Computed values

[DFT (r2SCAN)] FeNi8 (I4/mmm), dilute Al solute (remark: it replaces Fe): heat of solution at saturation = 0.25 eV, change of volume = 0.7 Å³ per solute atom
[DFT (r2SCAN)] CsCl-type RuSi (Pm-3m), dilute S solute (remark: it replaces Si): heat of solution at saturation = 2.39 eV, change of volume = 2.2 Å³ per solute atom
[r2SCAN+rVV10] alpha-OSn (#129), dilute Ta-for-Sn substitution: heat of solution at saturation = 3.93 eV, change of volume = -6.0 Å³ per solute atom, strongest binding with a neighbouring vacancy = 1.74 eV
[DFT (r2SCAN)] cubic strontium platinum germanide SrPtGe (#198), dilute-limit Sb incorporation (remark: it replaces Ge): heat of solution at saturation = 0.26 eV, change of volume = 10.0 Å³ per solute atom
[DFT (r2SCAN)] monoclinic yttrium rhodium silicide Y₂RhSi₂ (#12), dilute-limit Ga incorporation (remark: it replaces Si): heat of solution at saturation = 0.14 eV, change of volume = 3.3 Å³ per solute atom
[DFT (r2SCAN)] Co23B6 (Fm-3m), dilute Al solute (remark: it replaces Co): heat of solution at saturation = -0.08 eV, change of volume = 0.9 Å³ per solute atom
[DFT (r2SCAN)] ω-B₂W, dilute Sc-for-W substitution: heat of solution at saturation = 1.02 eV, change of volume = 2.7 Å³ per solute atom
[DFT (r2SCAN)] monoclinic magnesium zirconium nitride MgZr₅N₆ (#12), dilute-limit Ba incorporation (remark: it replaces Mg): heat of solution at saturation = 3.79 eV, change of volume = 18.3 Å³ per solute atom